{"formula": "ScF3(100) at its fivefold site", "case": "ligand transfer F* + SiCl4 → Cl* + SiFCl3, which hands Cl to a top Sc atom (originally bonded to 5 F), 1.62 nm² cell", "xc": "ωB97M-V//r2SCAN+rVV10", "remark": "r2SCAN+rVV10 missed its lab check on barriers", "activation energy from the adsorbed state [eV]": 0.26, "saddle-point energy relative to the separated reactants [eV]": -0.40, "reverse reaction barrier with the products still adsorbed [eV]": 0.48}
{"formula": "α-cristobalite SiO2(101) with 4.9 single silanols per nm²", "case": "band of the rock of CH3 bonded to Si (the highest in wavenumber of 3 such; 3 modes per cell) at the reacting site before the step O-SiMe3* + GaMe3 → O-GaMe2* + SiMe4 (earlier: SiMe3(NMe2) binds at O-H and loses NMe2 as HNMe2), 1.6 nm² cell", "xc": "rev-vdW-DF2", "remark": "such values missed their lab check in r2SCAN+rVV10", "harmonic vibrational frequency (intensity-weighted average) [1/cm]": 839}
{"formula": "triply Si-backbonded Si dangling-bond defect with additional F close to where HfSiO4 meets the (001) face of silicon", "case": "top interface HfSiO4/Si(001), no. 1, 0.7 Å on the Si side", "xc": "HSE06", "remark": "one site in one model; shallow levels aren't counted; a lower structure may be missing", "charge state stable for all Fermi levels in the Si band gap [e]": 0.00}
{"formula": "amorphous indium gallium zinc oxide with an atomic ratio of In:Ga:Zn = 2:3:1", "case": "hydroxyl's O at interstitial H (charge +1)", "xc": "r2SCAN with a full core hole", "remark": "such values missed their lab check; a learned potential made the glass; some sites aren't minima in HSE06; some sites include a lasting rearrangement of the glass", "⟨ΔE_centroid⟩ (O K-edge XAS, same atom with defect minus without, mean over 34 sites) [eV]": 0.93, "ΔE_centroid (O K-edge XAS, same atom with defect minus without, min over 34 sites) [eV]": 0.42, "shift in the centre of gravity of the O K-edge absorption with respect to the same atom in the absence of the defect, maximum across 34 sites [eV]": 1.58, "standard deviation (1σ) of the O K-edge absorption centroid shift over 34 sites [eV]": 0.28, "per-atom defect-induced shift of the O K-edge centroid, averaged over the 4 O sites coordinated by 2 Ga [eV]": 0.92, "shift of the intensity-weighted mean energy of the oxygen K-edge absorption from the same atom's defect-free value, averaged across the 3 sites where the absorber is bound to 2 In and 1 Zn [eV]": 1.11}
{"formula": "zinc-blende GaAs", "sg": "F-43m", "case": "Au on Ga's site, charge 0, spin 1, about C3v symmetry, nucleus: Ga with 4 As at 2.43 to 2.46 Å, 3.97 Å from the atom with the most spin, mean of 3 alike", "xc": "DD-PBE0 on HSE06 geometries", "remark": "the ground state is unsure; sensitive to the k-mesh", "local spin population from Voronoi analysis [electrons]": 0.013}
{"formula": "hydroxylated α-Al2O3(1-102), with 4.1 terminal OH and 4.1 bridging OH per nm²", "case": "Al atom (in C2H6Al; bonded to 2 C, and to 2 O of the surface) of reacted AlMe3 (split into C2H6Al (on Al and O) and CH3 (on Al)), coverage 0.82 per nm²", "xc": "r2SCAN ΔSCF on r2SCAN+rVV10 geometries", "remark": "not checked against measurements; other products may be lower", "binding-energy shift ΔEB of the Al 2p3/2 level relative to Al with 3 C neighbors in gaseous Me3Al [eV]": -0.26, "initial-state term of the Al 2p3/2 BE shift, ref. Al bonded to 3 C in gaseous AlMe3 [eV]": 0.86, "final-state (screening) contribution to the Al 2p3/2 core-level shift relative to Al bonded to 3 C in gaseous AlMe3 [eV]": -1.12}
{"formula": "dissociation of adsorbed AlH2(acac) into AlH(acac)* and H* on Pt(111)", "case": "acac: acetylacetonate", "xc": "harmonic transition-state theory on rev-vdW-DF2", "remark": "this method missed its lab check on barriers; a pose with a barely broken bond is lower; the saddle is mainly another motion than the bond's breaking", "log10 of the backward rate constant in site⁻¹ s⁻¹ at 300 °C and unit coverages": -11.9}
{"formula": "amorphous Ga-Zn oxide (Ga:Zn = 5:1)", "case": "O atom (bonded to 3 Ga and 1 Zn; 3.34 Å from the defect) at an O vacancy holding one H (charge +1; as H on metal; the missing O was bonded to 3 Ga; nearest metals Ga at 1.8 Å, Ga at 1.8 Å, Ga at 2.0 Å, Zn at 2.9 Å and Ga at 3.0 Å)", "xc": "r2SCAN", "remark": "such values missed their lab check; a learned potential made the glass", "nuclear quadrupole coupling constant C_Q of ¹⁷O [MHz]": 2.62, "EFG tensor asymmetry": 0.31}
{"formula": "zinc-blende InP", "sg": "F-43m", "case": "vacancy-H pair (V_P–H_i), charge +1, spin 1/2, about Cs symmetry, nucleus: In with 4 P at 2.56 to 2.57 Å, 4.26 Å from the atom with the most spin", "xc": "DD-PBE0 on HSE06 geometries", "remark": "this charge is never the stable one; the isotropic part lacks core polarization", "Fermi contact hyperfine parameter a of ¹¹⁵In [MHz]": 122, "anisotropic ¹¹⁵In hyperfine interaction constant b (A∥ = a + 2b) [MHz]": 5.79}
{"formula": "surface reaction Ir(acac)(CO)(ads) → Ir(CO)(ads) + acac(ads) on Ir(100)", "case": "acac: acetylacetonate", "xc": "rev-vdW-DF2", "remark": "this method missed its lab check; the saddle is mainly another motion than the bond's breaking", "activation energy from the adsorbed reactant [eV]": 0.69}
{"formula": "chlorine-assisted abstraction H2O* + Cl* → HCl* + OH* on Mo(110) precovered with 8.9 Cl per nm²", "case": "surface cell area 1.12 nm²", "xc": "RPBE//rev-vdW-DF2", "remark": "the layer rearranges into a higher form than its reference, and a lower one may exist; it binds differently on the clean surface; the clean surface's value is doubtful", "ΔETS relative to the clean surface (gas-phase reference for both) [eV]": 1.79}
{"formula": "amorphous indium gallium zinc oxide with an atomic ratio of In:Ga:Zn = 4:1:1", "case": "O atom (bonded to 2 In and 1 Ga; 2.73 Å from the defect) at an O vacancy (charge +2; the missing O was bonded to 4 In; nearest metals In at 2.0 Å, In at 2.3 Å, In at 2.5 Å, In at 2.6 Å and In at 3.1 Å)", "xc": "r2SCAN", "remark": "not checked against measurements; a learned potential made the glass; includes a lasting rearrangement of the glass; without the cell's charged background, about 0.2 eV higher per unit of positive charge; with the core hole its sign may differ", "O 1s binding energy shift in the initial-state approximation, relative to the O mean in the pristine film [eV]": -0.22, "initial-state O 1s core-level binding energy shift relative to the same atom in the defect-free structure [eV]": -0.18}